Computed values

Calculations on an Al$_2$GaP$_2$Sb(010) slab in Cm (8.0 Å thick) with optB86b-vdW yield a calculated smallest direct gap of 1.394 eV.
Calculations on a ZrZn$_2$F$_8$(001) slab in C2/m (4.3 Å thick) with SCAN+rVV10 yield a calculated smallest direct gap of 5.482 eV.